First-principles data

crystal & symmetry & case & functional & remark & formation energy [eV] \\
\hline
tetragonal Al$_{2}$VTi & I4/mmm & neutral Ti$_{V}$ defect, 36-atom supercell, elemental reference states & rev-vdW-DF2 & doubtful: it includes the strain energy of another functional's geometry & -0.3 \\
tetragonal SnPd$_{2}$SrAs & P4/nmm & neutral V$_{Sn}$ defect, 30-atom supercell, elemental reference states & PET-OMat-S (machine-learned potential) & - & 1.8 \\
tetragonal TiZr$_{4}$HfSc$_{2}$ & P4/mmm & neutral He$_{i}$ defect, 32-atom supercell, elemental reference states & BEEF-vdW & doubtful: it includes the strain energy of another functional's geometry & 2.2 \\
monoclinic ThBaCs$_{2}$S$_{4}$ & P2/m & neutral S$_{Th}$ defect, 32-atom supercell, elemental reference states & mBEEF & doubtful: it includes the strain energy of another functional's geometry & 8.9 \\
rhombohedral CuCo$_{3}$Nb$_{2}$ & R-3m & neutral V$_{Cu}$ defect, 24-atom supercell, elemental reference states & SevenNet-l3i5 (machine-learned potential) & - & 1.1 \\
cubic Ag$_{5}$La & F-43m & neutral V$_{Ag}$ defect (6-fold site), supercell size: 24 atoms, chemical potential limit: La-rich & r2SCAN+SOC & - & 0.5 \\
MoNbSe$_{4}$ & - & neutral V$_{Se}$ defect (next to 2 Mo and 1 Nb) in a sheet, 36-atom supercell, elemental reference states & PET-OMAD-S (machine-learned potential) & - & 3.1 \\
cubic TlNaRb$_{2}$F$_{6}$ & Fm-3m & neutral Tl$_{Rb}$ defect, 40-atom supercell, elemental reference states & MACE-MPA-0 (machine-learned potential) & - & 2.1 \\
monoclinic ordered W$_{1.5}$Mo$_{0.5}$C & P2/m & neutral V$_{W}$ defect (site 1 of 3), 36-atom supercell, elemental reference states & DFT (PBEsol) & - & 2.5 \\
tetragonal ZnZr$_{2}$Y & P4mm & neutral V$_{Zr}$ defect (next to 1 Y, 4 Zn and 8 Zr), 32-atom supercell, elemental reference states & DFT (LDA) & doubtful: it includes the strain energy of another functional's geometry & 2.2 \\
Ag2InGaTe4 & I-42m & neutral Ga-on-Ag antisite, 32-atom cell, from the pure elements & DFT (r2SCAN) & - & 1.0 \\
monoclinic ZnCd$_{2}$SSe$_{2}$ & Pm & neutral V$_{Cd}$ defect (site 1 of 4), 48-atom supercell, elemental reference states & MS0 & doubtful: it includes the strain energy of another functional's geometry & 3.3 \\
trigonal Cu$_{3}$NiSr$_{2}$Si$_{2}$ & P3m1 & neutral B$_{i}$ defect, 32-atom supercell, elemental reference states & hybrid DFT (HSE06) & doubtful: it includes the strain energy of another functional's geometry & 1.5 \\
orthorhombic Al$_{3}$In$_{4}$As$_{4}$Sb$_{3}$ & Imm2 & neutral V$_{As}$ defect (site 3 of 4), 28-atom supercell, elemental reference states & DFT (PBEsol) & doubtful & 2.1 \\
tetragonal AlPt$_{4}$Mg$_{2}$Si$_{3}$ & P-4m2 & neutral V$_{Al}$ defect, 40-atom supercell, elemental reference states & DFT (PBEsol) & - & 1.5 \\
HfTiN2 & R-3m & neutral Ti-on-Hf antisite, 28-atom cell, from the pure elements & DFT (r2SCAN) & doubtful & -0.1 \\